First-principles data

According to r2SCAN ΔSCF on r2SCAN+rVV10 geometries, a C atom (in C5H7O2; bonded to O and 2 C; one of 2 alike) of reacted acetylacetone (enol) (split into C5H7O2 (on Al) and H (on O)) on clean α-Al<sub>2</sub>O<sub>3</sub>(0001) slab (adsorbed at a surface density of 0.73 × 10¹⁴ per cm²) (remark: not checked against measurements; other products may be lower) has an initial-state part of the C 1s shift (relative to C bonded to O and 2 C in gaseous Hacac, C-O 1.25 Å, C-C 1.43 to 1.50 Å) of 0.90 eV. According to r2SCAN ΔSCF on r2SCAN+rVV10 geometries, a C atom (bonded to 2 O, and to O and Hf of the surface) of intact adsorbed CO2 on bare m-HfO<sub>2</sub>(001) surface (adsorbed at a surface density of 0.95 × 10¹⁴ per cm²) (remark: not checked against measurements; the surface is metastable, as it has a lower form) has a C 1s binding-energy shift excluding final-state relaxation, relative to C coordinated to 2 O in gaseous CO<sub>2</sub> of 1.15 eV.